formula  space group  functional  pressure coefficient of the highest-frequency mode [cm-1/GPa]  Grueneisen coefficient of the highest-lying vibrational mode  lowest Grüneisen parameter among modes from 50 cm-1 upward  bulk modulus [GPa]
Co3Ga  Fm-3m  r²SCAN  2.7  1.98  1.98  183
Ba7Pt(BO3)6  R-3  r²SCAN  3.3  0.17  -0.2  70
SrNb5O8  P4/m  r²SCAN  5.2  1.62  -0.12  185
InLa2Ge2  P4/mbm  r²SCAN  3.4  0.95  0.5  61
CaBi2Se4  R-3m  r²SCAN+rVV10  2.7  0.40  0.39  34
fluorite-type NbH2  Fm-3m  r²SCAN  8.1  1.17  1.17  187
Zn2TeO5  C2/c  r²SCAN  5.5  1.11  -0.1  150
Pt5Pa  F-43m  r²SCAN  2.5  2.18  2.18  238